HISS gives an As vacancy near the interface of Al2O3 on In0.5Ga0.5As(110) (5.0 Å into the In0.5Ga0.5As from interface 1, the upper (110) face of In0.5Ga0.5As against Al2O3, at a site bonded to 2 Ga + 2 In) (remark: one site in one model; one charge is only metastable; includes a wider rearrangement of the stack; the same calculation in HSE06 missed its lab check) a +1/0 CTL relative to the In0.5Ga0.5As VBM of 0.97 eV.